Calculated properties

2H-MoTe2 (space group P63/mmc) with As replacing 1.56% of the Te atoms (4.1×10²⁰ cm⁻³) (bulk layered crystal, periodic array of neutral dopants, at the undoped r2SCAN+rVV10 lattice, no spin-orbit coupling) was studied in LAK on r2SCAN+rVV10 geometries (remark: not checked against measurements), where its E_VBM − E_F (pristine host, rigid bands, equal hole concentration) equals 0.104 eV and its density of states at the Fermi energy for a rigid-band model of the pristine host with equal hole density equals 7.1e+21 per eV per cm³.
the first transition state in the aqueous oxidation of the Ge-Ge bond of GeH(OH)2-GeH3 (a cluster model of germanium) by H2O2 with HCl (3 further explicit waters, etchant at 1 mol/L, its parts already together, multistep oxidation; at this point: Ge-O forms and 2 H transfers) was studied in B3LYP-D4/C-PCM, where its Ge-Ge bond distance (bond to the leaving group) equals 2.437 Å, its modulus of the imaginary frequency ω_i equals 93 cm⁻¹, its incipient Ge–O bond length equals 2.011 Å and its angle of the bond being formed to the leaving-group bond equals 101 °.
Within r2SCAN, Co substituting for Al at the coincidence interface of Al-terminated θ-CuAl2(001) with O-terminated α-quartz SiO2(0001) (substituting for Al 1.7 Å from the interface plane, one solute atom per 1.08 nm², matched at 3:5 surface cells, rotated by 15°, SiO2 strained by 3.5% and -0.4%) (remark: not checked against measurements; an idealized interface, with no sites tried inside the SiO2; the partner has distorted; may depend strongly on the coverage; the solute relaxes over 1 Å off that site) is found to have a solute binding energy relative to a substitutional site in bulk CuAl2, negative if bound of -0.61 eV.
The reaction O-H* + (O)2SiCl2* → (O)3SiCl* + HCl (later ligand exchange; following O-H* + SiCl4 → O-SiCl3* + HCl and then O-H* + O-SiCl3* → (O)2SiCl2* + HCl; the grafted Si is bonded to two O of the surface) on hydroxylated α-Al2O3(0001) surface bearing 15.3 bridging OH per nm² (1.37 nm² cell) was studied in r2SCAN+rVV10, where its zero-point correction to the activation barrier equals -0.03 eV and its zero-point correction to ΔE_rxn to the separated products equals -0.16 eV.
An O atom (bonded to 1 Ga and 3 Zn; 2.68 Å from the defect) at an O vacancy holding two H (charge 0; as two H on metals; the missing O was bonded to 2 Ga and 1 Zn; nearest metals Ga at 1.8 Å, Zn at 2.0 Å, Ga at 2.8 Å, Zn at 3.2 Å and Zn at 3.3 Å) in a-Ga-Zn-O (cation ratio Ga:Zn = 1:5) was studied in r2SCAN (remark: not checked against measurements; a learned potential made the glass; includes a lasting rearrangement of the glass; with the core hole its sign may differ), where its O 1s binding energy shift in the initial-state approximation, relative to the O mean in the pristine film equals 0.18 eV and its change in the atom's initial-state O 1s binding energy on introducing the defect equals -0.25 eV.
Mn-for-Ti substitutional defect at the coincidence heterointerface between C54 TiSi2(001) and two stacked graphene sheets (substituting on the most compressed Ti site, one solute atom per 0.59 nm², matched at 1:4 surface cells, rotated by 0.1°, graphene strained by -2.8% and -3.4%, with a the shortest axis and c the longest) was studied in r2SCAN+rVV10 (remark: not checked against measurements; an idealized interface, with no sites tried inside the graphene), where its solute binding energy relative to a substitutional site in bulk TiSi2, negative if bound equals -0.08 eV.
An O atom (neighbours Ga at 1.82 Å (which has 4 O), Ga at 2.07 Å (6 O), In at 2.12 Å (6 O)) in a-In-Ga-O (cation ratio In:Ga = 1:2) (defect-free, quenched sample 2, 1 eV broadening, energy scale calibrated to ZnO's measured peak) was studied in r2SCAN with half a core hole (remark: not checked against measurements; a learned potential made the glass), where its X-ray absorption cross-section σ at O K-edge peak 1 of 3 equals 0.77 Mb, its absolute height of the 2nd of 3 peaks in the oxygen K-edge absorption spectrum equals 1.04 Mb and its σ_peak (O K-edge XAS, peak 3 of 3) equals 1.09 Mb.
Within binary-encounter-Bethe (BEB) theory on Hartree-Fock orbitals with an ωB97M-V threshold, gaseous SiH2=NH (name: silanimine) (remark: not checked against measurements) is found to have a σ_ion (total, electron impact, 10 eV) of 0.0141 Å², a σ_ion (total, electron impact, 12 eV) of 0.486 Å² and a σ_ion (total, electron impact, 15 eV) of 1.27 Å².